Crystal; System; Method; Remark; ΔE_seg for the lowest-energy segregation site, bulk Cu interstitial reference (negative = attractive) [eV]
C impurity at a Σ19 [1-10](331) symmetric tilt GB in fcc Cu; one solute atom per 1.11 nm²; RPBE; the same calculation in r2SCAN missed its lab check; -0.63